Computed values

DFT-PBE run on InGaSe2, isolated sheet, +0.75% equibiaxial in-plane strain finished: directional harmonic mean hole mass ⟨1/m_h*⟩⁻¹ = 3.157 m₀, elastic strain energy = 0.656 meV per atom, average in-plane stress σ_2D (+ tensile, − compressive) = 0.531 N/m